We ran r2SCAN+rVV10 on a Si atom (bonded to 2 H and 2 Cl, and to 2 O of the surface) of intact adsorbed SiH2Cl2 on hydroxylated monoclinic ZrO2(-111) surface (4.5 bridging OH/nm²) (surface coverage 0.75 nm⁻²) (remark: at best metastable, as a reacted form is lower; a bond of the surface opens) and found that its vertical position with respect to the top non-H surface atom prior to adsorption is 0.8 angstrom.
When a Cl atom (in Cl3Nb; bonded to Nb, and to Si of the surface; Cl-Nb 2.54 Å, Cl-surface Si 2.28 Å) of reacted NbCl5 (split into Cl3Nb (on Ni and Si), Cl (on Si) and Cl (on Ni and Si)) on clean NiSi(010) surface (indexed in Pnma with b as the shortest axis) (surface coverage 0.89 nm⁻²) is calculated with r2SCAN+rVV10 (remark: the thin slab distorts; the surface is metastable, as it has a lower form; other products may be lower), the vertical position with respect to the top non-H surface atom prior to adsorption is 2.2 angstrom.
We ran r2SCAN+rVV10 on a Cl atom (bonded to W; Cl-W 2.36 Å) of intact adsorbed WCl5 on uncovered (111) face of CoSi2 with a terminal silicon–cobalt–silicon trilayer (surface coverage 0.91 nm⁻²) (remark: may be in another magnetic state; at best metastable, as a reacted form is lower) and found that its vertical position with respect to the top non-H surface atom prior to adsorption is 4.3 angstrom.
We ran r2SCAN+rVV10 on a Zr atom (in C9H24N3Zr; bonded to 3 N, H and C, and to 2 O of the surface) of reacted Zr(NEtMe)4 (split into C9H24N3Zr (on Mo and O) and C3H8N (on Mo)) on Mo(110)-(2×1) with 0.5 ML of O in threefold hollow sites (surface coverage 0.55 nm⁻²) (remark: other products may be lower) and found that its vertical position with respect to the top non-H surface atom prior to adsorption is 1.6 angstrom.
When a Cl atom (in Cl3Si; bonded to Si; Cl-Si 2.01 Å; one of 2 alike) of reacted SiCl4 (split into Cl3Si (on O) and Cl (on In)) on bare bixbyite In2O3(111) (coverage 0.56 per nm²) is calculated with r2SCAN+rVV10 (remark: other products may be lower), the vertical position with respect to the top non-H surface atom prior to adsorption is 2.9 angstrom.
We ran r2SCAN+rVV10 on a Zr atom (in C7H12NOZr; bonded to O, N and 5 C, and to 2 O of the surface) of the adsorbed product of the step O-Zr(C5H5)(NMe2)2* + H2O → O-Zr(C5H5)(NMe2)(OH)* + HNMe2 (earlier: ZrCp(NMe2)3 binds at O-H and loses NMe2 as HNMe2) on hydroxylated monoclinic HfO2(-111) surface (2.3 terminal OH/nm², 2.3 bridging OH/nm²) (surface coverage 0.76 nm⁻²) (remark: the product may have lower forms) and found that its vertical position with respect to the top non-H surface atom prior to adsorption is 0.9 angstrom.
When an O atom (in a molecule with no bond to the surface; bonded to C and Hf; O-C 1.39 Å, O-Hf 1.90 Å) of intact adsorbed Hf(OMe)4 on Ru(0001) with one fcc-bound H atom per top-layer Ru atom (surface coverage 0.99 nm⁻²) is calculated with r2SCAN+rVV10, the vertical position with respect to the top non-H surface atom prior to adsorption is 5.9 angstrom.
We ran r2SCAN+rVV10 on a Br atom (bonded to Ta; Br-Ta 2.40 Å) of intact adsorbed TaBr5 on α-cristobalite SiO2(101) slab with single (Q3) silanols at a coverage of 4.9 nm⁻² (surface coverage 0.61 nm⁻²) and found that its vertical position with respect to the top non-H surface atom prior to adsorption is 4.3 angstrom.